trigonal SrCmIO6 [#163] by r2SCAN → M_tot 0.00 μB per formula unit
tetragonal CaCoCmO4 [#107] by r2SCAN+U → M_tot 0.00 μB per formula unit
rhombohedral NaCmTe2 [#166] by r2SCAN+rVV10 → M_tot 0.00 μB per formula unit
tetragonal RbCmSe4 [#125] by r2SCAN+rVV10 → M_tot 0.00 μB per formula unit
tetragonal BaCuCm2O5 [#127] by r2SCAN → M_tot 0.00 μB per formula unit
monoclinic Cm5Re2O12 [#12] by r2SCAN → M_tot 0.00 μB per formula unit
monoclinic CeCo2CmO6 [#4] by r2SCAN+U → M_tot 6 μB per formula unit, volume magnetization μ0M 0.60 T
tetragonal CmSbSe [#129] by r2SCAN+rVV10 → M_tot 0.00 μB per formula unit
tetragonal Th4CmO10 [#139] by r2SCAN → M_tot 0.00 μB per formula unit
Pt2Cm2O7 [Fd-3m] by r2SCAN → M_tot 0.00 μB per formula unit
SrGa3CmO7 [Cmm2] by r2SCAN → M_tot 0.00 μB per formula unit
GdCmV2O8 [I-4m2] by r2SCAN → M_tot 0.00 μB per formula unit
monoclinic Fr4CmO4 [#12] by r2SCAN+rVV10 → M_tot 0.00 μB per formula unit
orthorhombic BaCuCmTe3 [#63] by r2SCAN+rVV10 → M_tot 0.00 μB per formula unit
monoclinic KCmGeS4 [#4] by r2SCAN+rVV10 → M_tot 0.00 μB per formula unit
orthorhombic CaCm2H8 [#71] by r2SCAN → M_tot 0.00 μB per formula unit
CrCmOTe2 [C2/m] by r2SCAN → M_tot 0.00 μB per formula unit
BiCmTe3 [R3m] by r2SCAN+rVV10 → M_tot 7 μB per formula unit, volume magnetization μ0M 0.46 T
tetragonal Ca3Mn2CmO8 [#99] by r2SCAN+U → M_tot 0.00 μB per formula unit, P(EF) 100 %
tetragonal SrNiCmO4 [#107] by r2SCAN+U → M_tot 8 μB per formula unit, volume magnetization μ0M 1.06 T, P(EF) 100 %
orthorhombic Y3CmV4O16 [#21] by r2SCAN → M_tot 7 μB per formula unit, volume magnetization μ0M 0.25 T
monoclinic SrZnCmRuO6 [#7] by r2SCAN → M_tot 0.00 μB per formula unit
monoclinic Cs4CmO4 [#12] by r2SCAN+rVV10 → M_tot 0.00 μB per formula unit
monoclinic Ra4CmIr3O12 [#12] by r2SCAN → M_tot 0.00 μB per formula unit
triclinic CmCl5 [#2] by r2SCAN+rVV10 → M_tot 0.00 μB per formula unit
orthorhombic K2CmCl5 [#62] by r2SCAN+rVV10 → M_tot 0.00 μB per formula unit
orthorhombic Cm2(CN2)NCl [#65] by r2SCAN → M_tot 0.00 μB per formula unit
tetragonal Y3Cu2CmO8 [#99] by r2SCAN+U → M_tot 0.00 μB per formula unit